compound & symmetry & system & method & density of states within about 0.4 eV of the Fermi level [states/eV per atom] \\
\hline
As2Pd2Sr & I4/mmm, #139 & neutral vacancy on the strontium sublattice (V_Sr), 25 atoms/cell & r2SCAN & 0.483 \\